hexagonal AuScO2 [P63/mmc] was studied in hybrid DFT (HSE06), where its energy of formation equals -2.32 eV/atom.